{"formula": "tetragonal Zr5Rh4Zn", "sg": "P4/mmm", "xc": "r2SCAN", "ε2 at 0.5 eV excluding the intraband (Drude) term": 70, "ε2 at 0.75 eV excluding the intraband (Drude) term": 40, "ε2 at 1 eV excluding the intraband (Drude) term": 33, "ε2 at 1.25 eV excluding the intraband (Drude) term": 28, "ε2 at 1.5 eV excluding the intraband (Drude) term": 23, "ε2 at 2 eV excluding the intraband (Drude) term": 15}